Computed values

Calculations on monoclinic C₆H₂F₄ (P2₁/c) (at 8 GPa) with HSE06+D3(BJ) yield a computed direct band gap of 5.195 eV.